Computed values

r2SCAN on r2SCAN+rVV10 geometries predicts that an I atom (bonded to Hf, and to Ti of the surface; one of 3 alike) of intact adsorbed HfI4 on pristine anatase TiO2(101) (coverage 0.86 per nm²) has an initial-state Bader charge of I (no core hole) of -0.46 e, a Bader charge on I in the core-hole state, including the charge of the hole of 0.11 e and a number of electrons gained by the adsorbate on core-hole formation from Bader analysis, which overestimates the charge transfer of 0.30.